Calculations on the Sn-N pair (Sn$_{\mathrm{Ga}}$–N$_{\mathrm{As}}$) in ZB GaAs (defect charge 0, point group C3v) with r²SCAN yield an average N–Ga bond length (3 bonds of the defect N, 64-site supercell, single k-point) of 2.040 Å and a total spin moment m$_{spin}$ of 1 μ_B.